IrNi3Pt6Al2 (space group P3m1)
functional: HSE06
remark: doubtful: it includes the strain energy of another functional's geometry
enthalpy of formation: -0.27 eV atom⁻¹